Simulation summary

- Au6Ti (Pnma): r²SCAN D_calc 16.98 g cm⁻³, decomposition energy (negative if stable) 11 meV atom⁻¹, atomization energy per atom 3.81 eV per atom, DOS(EF) 0.37 per eV per atom